fluorinated bixbyite Y2O3(111) with 3.1 F/nm², reaction Y(NMe2)* + F* + Ga(NMe2)3(g) → Y(NMe2)2* + GaF(NMe2)2(g) at a top Y atom (originally bonded to 3 O and 3 F), cell area 1.94 nm²; rev-vdW-DF2//r²SCAN+rVV10 (remark: not checked against measurements; a state may be metastable); reaction energy for uptake of the ligand: 1.40 eV
a-SiO2 terminated by OH at an areal density of 4.1 nm⁻², band of the antisymmetric C-H stretch of CH2 bonded to C and O (mixed with the antisymmetric C-H stretch of CH3 bonded to C; one mode per cell) at the reacting site after the step O-H* + SiMe3(OEt) → O-SiMe2(OEt)* + CH4, simulation cell of 1.5 nm²; PBEsol (remark: one small patch, and a learned potential made the glass; the product may have lower forms); mean bond length ⟨r⟩ of the stretching bonds: 1.105 Å
HfO2 (Pca21), N on O's site next to N on O's site, charge +3, spin 1/2, on the O site with 3 Hf at a mean 2.10 Å and the O site with 4 Hf at a mean 2.18 Å, about C1 symmetry, nucleus: O with 4 Hf at 2.14 to 2.28 Å, 4.39 Å from the atom with the most spin; HSE06 (remark: the electron may be partly the host's own); isotropic ¹⁷O hyperfine constant A_iso: -2.84 MHz; ¹⁷O dipolar hyperfine coupling T (A∥ = a_iso + 2T): -1.30 MHz; atomic spin population (Voronoi partitioning): 0.007 electrons; N_p↑ − N_p↓ in the atom's PAW sphere: 0.006 electrons
gaseous Te(OH)(OMe), name: hydroxo(methoxo)tellurium; binary-encounter-Bethe (BEB) theory on Hartree-Fock orbitals with an ωB97M-V threshold (remark: this method missed its lab check); peak electron-impact TICS: 10.5 Å²
R3m-phase InGaZnO4 doped on the In site at Re/(Re + In) = 11.1 at.% (1.4×10²¹ Re atoms/cm³), periodically doped crystal, Ga and Zn segregated by layer, neutral dopants, cell held at the pristine r2SCAN size and shape, no spin-orbit interaction; r2SCAN (remark: not checked against measurements); doping-induced valence band edge shift (aligned at the host cores): 0.003 eV; retained spectral weight at the valence band maximum (VBM): 98 %; VBM weight on Re: 0.2 %; spin splitting at the top of the valence band (E_minority − E_majority): 0.006 eV; CBM shift upon doping, with host-core alignment: 0.030 eV; spectral weight P_Km(k) of the conduction band edge state: 97 %
NiCl2* dissociation to NiCl* + Cl* over Si-precovered, Si-terminated NiSi2(111) (15.6 adatoms/nm²), A = 1.15 nm²; harmonic transition-state theory on optB88-vdW//rev-vdW-DF2 (remark: the same calculation in rev-vdW-DF2 missed its lab check on clean surfaces' barriers; an adsorbed state may be short-lived; it may split as it lands); base-10 logarithm of the forward reaction rate constant in s⁻¹ at 200 °C: 12.1; base-10 logarithm of the forward reaction rate constant in s⁻¹ at 300 °C: 12.1; base-10 logarithm of the forward reaction rate constant in s⁻¹ at 400 °C: 12.2
N2H4 on Ru(10-15) with 0.6 p-cymene nm⁻² preadsorbed, 1.69 nm² cell, cymene: p-cymene; RPBE//rev-vdW-DF2 (remark: the same calculation in rev-vdW-DF2 missed its lab check on clean surfaces; the search may have missed a lower arrangement of the layer); E_ad (negative = bound): -0.95 eV
the reaction Ni(dmap)2* → Ni(dmap)* + dmap* on Al-terminated Ni2Al3(10-11), dmap: 1-dimethylamino-2-propoxide; RPBE//rev-vdW-DF2 (remark: this method puts whole depositions too far uphill); ΔE_rxn (species adsorbed separately): -1.13 eV
interstitial hydrogen in amorphous indium tin zinc oxide (In:Sn:Zn = 4:1:1), 150-atom supercell, sample 4; HSE06 + transition-state theory with r²SCAN prefactors (remark: a learned potential made the glass; the activation energy is too high, to judge by measurements on In-Ga-Zn oxides); E_a from an Arrhenius fit of the defect diffusivity over 100–400 °C, charge state +1: 1.18 eV; log10 of the diffusion pre-exponential factor D_0 in cm²/s, charge state +1, 100 to 400 °C: -1.2
H-terminated Ge(100)-(2×1) (one H per dimer atom), etch step (*Ge)GeI3 → *GeI + GeI2(g) (GeI2 leaving; once the site has reacted with 2 HI), in-plane cell area of 1.28 nm²; HSE06-D3(BJ)//r²SCAN+rVV10 (remark: r2SCAN+rVV10 missed its lab check on barriers; may include the relief of strain in an etched pit); E_a,rev (from adsorbed products): 0.25 eV
monoclinic zirconium oxide, gallium atom occupying a zirconium lattice site next to the oxygen vacancy, charge +2, spin 1/2, on the O site with 3 Zr at a mean 2.09 Å, about C1 symmetry, nucleus: Zr with 6 O at 2.02 to 2.20 Å, 2.18 Å from the atom with the most spin; HSE06 (remark: the isotropic part is numerically unsure by about 3 MHz; the isotropic part lacks core polarization); a_iso(⁹¹Zr): 13.6 MHz
InGaZnO4 (amorphous, 6.9 surface OH per nm²), N atom (in C7H11NZr; bonded to 2 C and Zr, and to Ga of the surface) of the adsorbed product of the step O-H* + O-Zr(C5H5)(NMe2)2* → (O)2Zr(C5H5)(NMe2)* + HNMe2 (earlier: ZrCp(NMe2)3 binds at O-H and loses NMe2 as HNMe2), 0.86 nm⁻² coverage; r²SCAN ΔSCF on r²SCAN+rVV10 geometries (remark: not checked against measurements; one small patch, and a learned potential made the glass; the surface is metastable, as it has a lower form; the product may have lower forms); ΔE_B(N 1s) referenced to the mean of 3 N atoms bonded to 2 C and Zr in gas-phase CpZr(NMe2)3: 1.18 eV; initial-state part of the N 1s shift (relative to N bonded to 2 C and Zr in gaseous ZrCp(NMe2)3, a mean over 3 such atoms): 2.11 eV; final-state (screening) part of the N 1s shift (relative to N bonded to 2 C and Zr in gaseous ZrCp(NMe2)3, a mean over 3 such atoms): -0.93 eV
single W atom adsorbed at the B step edge (triangular microfacet) of Cu(111); PBEsol (remark: the same calculation in r2SCAN+rVV10 missed its lab check on barriers; the adatom is metastable, as it's lower once it enters or rearranges the surface; functionals disagree on its spin); E_a for hopping on the upper terrace: 0.059 eV; ledge diffusion barrier, hopping at the foot of the step: 0.351 eV; E_hop for descent over the step (from the upper edge): 0.891 eV; Schwoebel barrier for hopping over the step edge (descent saddle less terrace saddle): 0.832 eV; descent saddle-point energy for the exchange mechanism, relative to the upper-edge adsorption site: 0.038 eV; Ehrlich–Schwöbel barrier via atomic exchange (saddle-point energy at the step minus that on the terrace): -0.021 eV
wurtzite Al0.67Sc0.33N(0001) film sandwiched between Ti-terminated TiN(111) electrodes under short-circuit conditions, 8 cation planes thick, ordered alloy with zigzag chains of the rarer cation, rock-salt TiN strained to fit the film, abrupt single-domain model, with Al in place of all the outermost cations at its top interface; LDA on r²SCAN+rVV10 geometries (remark: not checked against measurements; the electrode is strained by up to 5.6%); Δ[(φ_n,top + φ_n,bottom)/2] between polarization states (up − down): -0.11 eV; net energy change on reversing the polarization from down to up: 0.13 J/m^2
θ-Al2O3 (C2/m), Hf on Al's site next to a vacancy of O, in its lowest form at each charge; DD-r²SCAN (remark: not checked against measurements); trap level E_t − E_v (+1/0): 5.62 eV; pressure coefficient of the (+1/0) charge transition level with respect to the valence band edge: -4 meV/GPa; pressure coefficient of E_C − ε(+1/0): 49 meV/GPa
initially bare MgO(100), then modified (O replaced by 2 F: 11.4 per nm²), recoil ejection of MgF4 from the surface, kick along the outward normal to the group MgF4 as a whole with ligands that it shared with its neighbours, which has 1 Mg-F and 7 F-Mg bonds to the surface and whose Mg lies 0.45 Å below the highest atom, 1.41 nm² cell at 0 K, one trajectory after a recoil of 23.88 eV; r²SCAN molecular dynamics (remark: the fragment may still share charge with the slab where its flight was stopped); greatest atomic displacement in the substrate at the instant the recoiling MgF4 escapes: 1.08 Å